Computed values

formula	case	theory	remark	shortest N(adsorbate)-Rh(surface) bond length [Å]	largest change in N-N bond length on adsorption [Å]	largest change in d(N–O) from the free to the adsorbed molecule [Å]
N2O on the bare rhodium (111) surface	molecular adsorbate, areal density 1.01 nm⁻²	r2SCAN+rVV10	at best metastable, as a reacted form is lower in r2SCAN+rVV10	1.96	0.221	0.026